First-principles data

[rev-vdW-DF2] S in place of one Mo atom 0.7 Å below the Mo(111) surface, S relaxes off the site: height of S above the clean surface's top atoms = 0.75 Å, displacement of S from the lattice site = 1.48 Å, distance from S to the nearest Mo = 2.46 Å, Bader charge of S = -0.90 e, largest displacement of a host atom = 0.27 Å
[PBEsol on r2SCAN+rVV10 geometries] a shorted capacitor of polar (Pca21) HfO2 (001) between N-ended TaN(111) electrodes, 8 cation planes thick, rock-salt TaN strained to fit the film, abrupt single-domain model, polarization counted from cubic fluorite (remark: the same calculation in r2SCAN+rVV10 missed its lab check; an electrode reconstructed; includes any change in the interface's bonding): change in the electron barrier on polarization switching (pointing away from the electrode minus toward it) = -1.92 eV
[HISS] Si2N2O (Cmc21), Cr on Si's site, net spin 3 μB at charge -1 and 4 μB at charge -2 (remark: such barriers missed their lab check, and real ones can be far lower): classical capture barrier from the configuration-coordinate curves (electron capture at charge -1) = 0.25 eV, Marcus capture barrier (electron capture at charge -1) = 0.20 eV
[binary-encounter-Bethe (BEB) theory on G0W0 levels//ωB97X-D3(BJ)] gaseous AlFCl2, name: dichlorofluoroaluminium (remark: not checked against measurements): total electron-impact ionization cross section at 200 eV = 7.61 Å², total electron-impact ionization cross section at 500 eV = 4.49 Å², total electron-impact ionization cross section at 1000 eV = 2.73 Å²
[HSE] N on Si's site with added H near the interface of Si4O5N2 on Si(001), 2.1 Å into the Si from interface 1 (remark: one site in one model; includes a wider rearrangement of the stack; the defect moves or rebonds away from this site; its rebonding leaves an atom further out short of a bond; its depth differs with its charge; not checked against measurements): binding energy (positive if bound) relative to a free H atom (charge -1 before and after) = 2.11 eV
[HSE06 on r2SCAN geometries] hexagonal AlN (aluminum nitride) (P63mc), As replacing N at a screw-type threading dislocation with a c-type Burgers vector, b = [0001], u = [0001], lowest-energy core of those found, linear defect density 1/(10.0 Å) (remark: not checked against measurements): most stable charge state (at the core, Fermi level at mid-gap) = 0.00 e, most stable charge state (in the bulk, Fermi level at mid-gap) = 0.00 e, transition level above the bulk valence band (+2/0, at the core) = 2.33 eV, transition level above the bulk valence band (+2/+1, in the bulk) = 0.50 eV, transition level above the bulk valence band (+1/0, in the bulk) = 1.20 eV
[rev-vdW-DF2//r2SCAN+rVV10] NH2 on GaAs(110) with every top Ga capped by one OH and every top As capped by one H, molecular adsorption, coverage 0.74 nm⁻² (remark: not checked against measurements; the surface is metastable, as it has a lower form; at best metastable, as a reacted form is lower in r2SCAN+rVV10; a bond of the surface opens): adsorption energy (negative if bound) = -1.22 eV
[r2SCAN with half a core hole] non-crystalline In-Zn oxide of metal composition In:Zn = 5:1, O atom (neighbours Zn at 2.08 Å (which has 4 O), In at 2.09 Å (5 O), In at 2.17 Å (5 O), In at 2.37 Å (6 O)), defect-free, melt-quenched sample 1, broadened by 1 eV, energy scale aligned to the experimental peak of ZnO (remark: such values missed their lab check; a learned potential made the glass): onset of the O K-edge absorption (where the cross-section reaches 0.25 Mb) = 531.27 eV, centroid of the O K-edge absorption (over 528 to 548 eV) = 538.11 eV, peak energy of the O K-edge absorption (1st of 4 peaks) = 533.2 eV, peak energy of the O K-edge absorption (2nd of 4 peaks) = 537.1 eV, peak energy of the O K-edge absorption (3rd of 4 peaks) = 539.2 eV, peak energy of the O K-edge absorption (4th of 4 peaks) = 545.4 eV
[r2SCAN with HSE06 band edges] rutile germanium dioxide (P42/mnm), carbon substituting for oxygen (CO), dopant-favourable growth limit, (Δμ_C, Δμ_O) = (0, -2.73) eV with respect to the elements (remark: not checked against measurements): formation energy with Fermi level at valence band top (charge +3) = 0.60 eV, formation energy with Fermi level at valence band top (charge +2) = 1.77 eV, formation energy with Fermi level at valence band top (charge +1) = 4.07 eV
[HSE] O interstitial near the amorphous Hf0.5Zr0.5O2/amorphous SiO2 interface, distance to interface 2 = 5.8 Å, in a-Hf0.5Zr0.5O2, CN(O) = 2 at q = +2, CN(Hf) = 1 and CN(Zr) = 2 at q = -2 (remark: one site in one model; its depth differs with its charge; this method missed its lab check): transition level above valence band of amorphous Hf0.5Zr0.5O2 (+2/0) = 1.18 eV, transition level below conduction band of amorphous Hf0.5Zr0.5O2 (+2/0) = 4.13 eV, transition level above valence band of amorphous SiO2 (+2/0) = 1.76 eV, transition level below conduction band of amorphous SiO2 (+2/0) = 5.71 eV
[HISS] O interstitial near the amorphous SiO2/amorphous InGaZnO4 interface, 1.8 Å into the amorphous InGaZnO4 from interface 1, bonded to 1 In + 1 Si + 1 Zn at charge +2, bonded to 1 In + 1 Si + 1 Zn at charge -2 (remark: one site in one model; the defect moves or rebonds away from this site; not converged with the cell's size; the same calculation in HSE06 missed its lab check): transition level above valence band of amorphous InGaZnO4 (+1/0) = 2.22 eV
[r2SCAN molecular dynamics] monoclinic HfO2(-111) with a hydroxylated surface of 2.3 μ1-OH and 2.3 bridging OH per nm², in which 0.8 OH per nm² were replaced by Br, recoil ejection of Hf from the surface, kick along the outward normal to the Hf atom, which has 6 Hf-O and 1 Hf-Br bonds to the surface and lies 2.12 Å below the highest atom, 1.31 nm² cell at 0 K, one trajectory after a recoil of 22.12 eV, the departing fragment being the kicked atoms with any ligands that hung on them, less any that have broken away: rise of the departing fragment (at 11.8 fs) = 0.57 Å, rise of the departing fragment (at 22.3 fs) = 1.03 Å, rise of the departing fragment (at 34.3 fs) = 1.51 Å, rise of the departing fragment (at 49.3 fs) = 2.03 Å, rise of the departing fragment (at 67.3 fs) = 2.51 Å, rise of the departing fragment (at 94.3 fs) = 3.02 Å
[r²SCAN] non-crystalline In-Ga oxide of metal composition In:Ga = 1:5, O atom (neighbours Ga at 1.85 Å (which has 4 O), Ga at 1.88 Å (4 O), Ga at 1.97 Å (4 O); 2.48 Å from the defect) at an O vacancy (charge +2; the missing O was bonded to 4 Ga; nearest metals Ga at 2.1 Å, Ga at 2.3 Å, Ga at 2.4 Å, Ga at 2.7 Å and Ga at 3.1 Å) (remark: such values missed their lab check; a learned potential made the glass; includes a lasting rearrangement of the glass): quadrupole coupling C_Q of ¹⁷O = 6.81 MHz, field-gradient asymmetry η = 0.22
[r2SCAN molecular dynamics] rearranged form of amorphous Si3N4 with F and NH, one impact of a neutral 15 eV Ar atom, incident along the normal, aimed at a point 0.1 Å from the highest Si atom, on a line that passes 0.69 Å from F 0.6 Å above the top and 0.10 Å from Si 0.8 Å below the top, slab at 0 K, depths below the host's highest atom, negative above it (remark: one trajectory, not a mean; a learned potential made the glass): kinetic energy of the projectile (at 58.3 fs) = 1.13 eV, kinetic energy of the projectile (at 88.3 fs) = 1.24 eV, kinetic energy of the projectile (at 110.8 fs) = 1.76 eV, kinetic energy of the projectile (at 131.8 fs) = 1.88 eV, kinetic energy of the projectile (at 173.8 fs) = 1.95 eV, kinetic energy of the projectile (at 194.8 fs) = 1.96 eV
[rev-vdW-DF2] reaction Ir(EtCp)(cod)* + O* → Ir(cod)* + cyclo[C(CH2CH3)(O)CHCHCHCH]* on Ir(211), cod: 1,5-cyclooctadiene (remark: this method puts whole depositions too far uphill; an adsorbate's ring lies on the surface, and has nearly left its metal): reaction energy (each species adsorbed separately) = -0.74 eV
[r2SCAN+rVV10] Si₂Ge≡Ge• centre near the SiO2/relaxed Si0.5Ge0.5(001) interface, 0.5 Å into the Si0.5Ge0.5 from interface 2, total charge 0, reaction: Ge-H + HCl → Ge-Cl + H2 (remark: one path at one site in one model; the start differs between HSE06 and r2SCAN; not checked against measurements): forward barrier = 0.63 eV, reaction energy (final less initial state) = -0.48 eV
[r2SCAN ΔSCF on r2SCAN+rVV10 geometries] monoclinic ZrO2(-111) hydroxylated to 4.5 bridged OH groups/nm², surface Zr atom (bonded to 8 O; 1.9 Å below the adsorbate-free surface's top heavy atom) beside intact adsorbed Si(nPr)(OMe)3, at a coverage of 0.75/nm² (remark: its lab check passed, but had no case like this; its calibration, in a metal, may not carry over; a bond of the surface opens; less sure for a transition metal in a compound): core-level Zr 3d5/2 binding energy (from the vacuum level of the adsorbate-free surface, calibrated to one measured line) = 186.31 eV
[DD-r2SCAN] zinc-blende CdTe (F-43m), Ta on Cd's site, net spin 1 μB at charge +2 and 2 μB at charge +1: mass-weighted displacement ΔQ between the charge states (+2/+1) = 3.00 amu^½ Å, largest displacement of an atom between the charge states (+2/+1) = 0.08 Å
[r2SCAN+rVV10] a shorted capacitor of wurtzite AlN (0001) between W(110) electrodes, 8 cation planes thick, bcc W strained to fit the film, abrupt single-domain model, polarized from bottom to top, with one N vacancy in the layer of cation plane 3 from the bottom, one per 42 Å², neutral cell, planes counted from the interface that the polarization points away from (remark: not checked against measurements): density of states at the Fermi level in cation plane 1 = 0.010 per eV per cation, density of states at the Fermi level in cation plane 2 = 0.0011 per eV per cation, density of states at the Fermi level in cation plane 3 = 0.00065 per eV per cation, density of states at the Fermi level in cation plane 4 = 4.8e-05 per eV per cation, density of states at the Fermi level in cation plane 5 = 4.2e-05 per eV per cation, density of states at the Fermi level in cation plane 6 = 0.00048 per eV per cation
[rev-vdW-DF2] bare tetragonal W2N(001), of the β-Mo2N type, ordered monolayer of the phosphonic acid C18H39O3P (R-PO(OH)2 → RPO3H* + ½ H2, R = octadecyl), 3.64 molecules per nm², 2 per cell (remark: this kind of calculation missed its lab check): monolayer thickness (from the uncoated surface's top atom to the molecules', not counting H) = 17.4 Å
[rev-vdW-DF2] incoming H atom adsorbed on Rh(211) with 10.1 H per nm² already on the surface, simulation cell of 1.78 nm² in the surface plane (remark: this method missed its lab check on clean surfaces): formation energy (against H2(g)) = -0.40 eV
[GGA-PBEsol] Cl replacing Cu at the coincidence-site interface joining the Al-terminated (001) face of θ-CuAl2 to the (001) face of TiN, A = 0.72 nm² per solute, coincidence lattice of 1:4 surface meshes, azimuthal rotation 0°, TiN strained by 0.3% and 0.3% (remark: not checked against measurements; an idealized interface, with no sites tried inside the TiN; the solute relaxes over 1 Å off that site): segregation energy from its most stable form, off the lattice sites beside an empty Cu site, in bulk CuAl2 (negative if bound) (most stable site) = -1.03 eV
[HSE] alpha-gallium nitride, iridium substituting for gallium (IrGa), minimum-energy configuration at every charge state (remark: a doubtful electronic state; it may have changed its form; not checked against measurements): transition level above the valence band top at -2% biaxial strain in the (001) plane (+2/+1) = 1.255 eV
[RPBE] W impurity at the coincidence interface of (111)-oriented Rh and (0001)-oriented Ti, 1.00 nm² of interface per solute atom, supercell with 16:13 surface cells, rotation angle 13.9°, in-plane strains in Ti of 1.6% and 1.6% (remark: not checked against measurements; an idealized interface, with no sites tried inside the Ti): segregation energy from a substitutional site in bulk Rh (negative if bound) (most stable site) = 0.25 eV
[DFT-LDA] 8-formula-unit BaTiO3 perovskite supercell with 3 La substituted for Ba and 3 Al for Ti, one special quasirandom structure, relaxed to σ = 0, space group Cm, pseudocubic a ≤ b ≤ c, single-domain, T = 0 K, constant strain (remark: the same calculation in r2SCAN+rVV10 missed its lab check; the cell is polar, so this may be a frozen ferroelectric's response): permittivity between fields of ±1 MV/cm (along c) = 105, polarization induced by 1 MV/cm (along c, in the stiffer sense) = 9.04 μC/cm², energy density stored at 1 MV/cm (along c, in the stiffer sense) = 4.03 J/cm³, polarization induced by 1 MV/cm (along c, in the softer sense) = 9.34 μC/cm², energy density stored at 1 MV/cm (along c, in the softer sense) = 4.16 J/cm³
[HSE06 ΔSCF on r2SCAN+rVV10 geometries] amorphous Ta2O5 with a surface OH density of 4.7 nm⁻², N atom (in C8H19N2Ta; bonded to 2 C and Ta) of the adsorbed product of the step O-H* + O-Ta(NtBu)(NEt2)2* → (O)2Ta(NtBu)(NEt2)* + HNEt2 (earlier: Ta(NtBu)(NEt2)3 binds at O-H and loses NEt2 as HNEt2), at a coverage of 0.79/nm² (remark: its lab check passed, but had no case like this; one small patch, and a learned potential made the glass; the surface is metastable, as it has a lower form; the product may have lower forms): core-level N 1s binding energy (from the vacuum level of the adsorbate-free surface, calibrated to one measured line) = 402.47 eV
[r²SCAN] amorphous multicomponent oxide with In, Ga and Zn cations in a mole ratio of 5:1:3, 12 O atoms (those within 4 Å of the defect) at interstitial H (charge -1; as H on metal; nearest metals In at 1.8 Å, In at 2.0 Å, Zn at 2.5 Å, Zn at 2.7 Å and In at 2.9 Å) (remark: not checked against measurements; a learned potential made the glass; usually not the lowest form at this charge; without the cell's charged background, about 0.2 eV higher per unit of positive charge): mean initial-state O 1s binding-energy shift (relative to the same atoms without the defect) = -0.18 eV
[HSE] alpha-alumina (R-3c), copper–zinc complex (Cu_i–Zn_Al), charge +1, spin 1/2, about C1 symmetry, nucleus: O with 3 Al at 1.85 to 2.03 Å, 1 Cu at 1.96 Å and 1 Zn at 2.13 Å, 1.96 Å from the atom with the most spin: isotropic ¹⁷O hyperfine coupling a = -32.5 MHz, axial ¹⁷O hyperfine coupling b (A∥ = a + 2b) = -14.1 MHz, net spin on the atom (in its Voronoi cell) = 0.072 electrons, net s spin on the atom (in its PAW sphere) = 0.004 electrons, net p spin on the atom (in its PAW sphere) = 0.064 electrons
[r2SCAN on HSE06 geometries] hexagonal lanthanum oxide (P-3m1), iron substituting for lanthanum (FeLa), charge +2, spin 7/2, about Cs symmetry, nucleus: O with 1 Fe at 1.91 Å and 3 La at 2.61 to 2.85 Å, 1.91 Å from the atom with the most spin (remark: in a test radical the isotropic part was over 25% off the all-electron value): isotropic ¹⁷O hyperfine coupling a = -16.2 MHz, axial ¹⁷O hyperfine coupling b (A∥ = a + 2b) = 2.55 MHz
[r2SCAN+rVV10] zero-bias junction of FE HfO2(001) (Pca2_1) with N-terminated HfN(111) on both sides, d = 8 cation planes, B1-phase HfN strained to be commensurate with the film, one domain, abrupt junctions, P referred to the cubic fluorite parent phase (remark: this method missed its lab check; the electrode is strained by up to 5.8%; an electrode reconstructed; includes any change in the interface's bonding): change in the electron barrier on polarization switching (pointing away from the electrode minus toward it) = -0.29 eV, effective screening length = -0.021 Å
[optB88-vdW//rev-vdW-DF2] dissociation of adsorbed NbBr5 into adsorbed NbBr4 and Br on the Cl-covered, Si-terminated NbSi2(10-12) surface (7.8 Cl nm⁻²), simulation cell of 1.53 nm² in the surface plane (remark: the same calculation in rev-vdW-DF2 missed its lab check on clean surfaces' barriers; the layer has a lower arrangement that the search missed; the surface itself rearranges; the layer rearranges into a higher form than its reference, and a lower one may exist; any barrier to entering the layer is left out): energy of the transition state relative to the gas-phase reactant = -0.09 eV
[r2SCAN on PBEsol geometries] cubic V3Si (trivanadium silicide) (Pm-3n), Si lattice sites left vacant at random, starting from ferromagnetic order, with defects on 25% of silicon positions, or 6.2 out of 100 sites in the crystal (remark: many defects may have changed form on relaxing; this functional tends to overestimate metals' moments): density of states at the Fermi level = 1.1 states/(eV atom)